Simulation summary

Compound & Symmetry & Case & Theory & Remark & Result \\
\hline
Cd6S2Se3Te & P3m1 & neutral Cd vacancy (site 6 of 6), 48-atom cell, from the pure elements & DFT (LDA) & doubtful: it includes the strain energy of another functional's geometry & energy of formation 3.18 eV \\
Hf3IrAl3Si2 & P-62m & (10-10) surface, 11.3 Å film & MGGAC & - & DOS within ~0.2 eV of E$_{F}$ 0.437 states/eV per atom \\
orthorhombic TaNb$_{5}$Se$_{24}$I$_{2}$ & Cccm & - & DFT-r2SCAN & - & B$_{0}$ 19 GPa \\
NaMnBi & P4/nmm & As substituting for Bi, 1 in 8 & DFT-r2SCAN & - & ΔE$_{sub}$ -0.82 eV \\
Y4P3Sb & Cmmm & - & DFT-PBEsol & - & V/N 23.5 Å³/atom \\
rhombohedral LaYPS & R3m & tellurium dopant on a sulfur site (TeS), 1 of 7 replaced & DFT-PBEsol & - & DOS within ~0.4 eV of E$_{F}$ 0.355 states/eV per atom \\
rhombohedral gallium aluminum sulfide GaAlS$_{3}$ & R32 & phosphorus dopant on a sulfur site (PS) (site 1 of 2), 1 of 24 replaced & DFT-PBEsol & - & calculated energy gap between occupied and unoccupied states 0.075 eV \\
Hf4P5 & I4/m & - & DFT-r2SCAN & - & calculated band gap 0.00 eV \\
tetragonal intermetallic Ru$_{2}$PtGa$_{4}$ & I4/mmm & iridium dopant on a platinum site (IrPt), 1 of 4 replaced & DFT-r2SCAN & - & unit-cell edge length a 5.920 Å; lattice parameter c 6.046 Å; average of the 8 shortest interatomic distances from the doping site 2.549 Å; relative change in volume per atom -0.465 % \\
trigonal intermetallic Ru$_{2}$CoNi$_{3}$ & P3m1 & - & DFT-r2SCAN & doubtful: it includes the strain energy of another functional's geometry & E$_{form}$ 0.14 eV/atom \\
rhombohedral intermetallic Hf$_{3}$NbAl$_{8}$ & R3m & neutral niobium on the aluminum site (NbAl) (site 2 of 4), 48-atom cell, chemical potentials of the pure elements & DFT-HSE06 & doubtful: it includes the strain energy of another functional's geometry & energy of formation 0.33 eV \\
orthorhombic intermetallic MgSc$_{5}$Ni$_{6}$ & Immm & - & PET-OMat-S (machine-learned potential) & - & E$_{form}$ -0.45 eV/atom \\
rhombohedral molybdenum aluminum carbide Mo$_{2}$AlC & R3m & (11-20) surface, film thickness 6.0 Å & DFT-PBEsol & - & surface formation energy 2.80 J/m² \\
monoclinic Pb$_{4}$Sn$_{3}$S$_{4}$Se$_{3}$ & Cm & arsenic dopant on a selenium site (AsSe) (site 1 of 3), 1 of 9 replaced & DFT-PBEsol & - & unit-cell edge length a 7.217 Å; lattice parameter b 4.199 Å; lattice parameter c 23.92 Å; average of the 6 shortest interatomic distances from the doping site 2.902 Å; relative change in volume per atom -0.594 % \\
Cu2Al & P-3m1 & (10-10) surface, 3.6 Å film & DFT (LDA) & - & WF 4.11 eV \\
rhombohedral ScNi$_{2}$AsO$_{6}$ & R3 & - & DFT-r2SCAN & - & unit-cell edge length a 5.035 Å; lattice parameter c 13.70 Å \\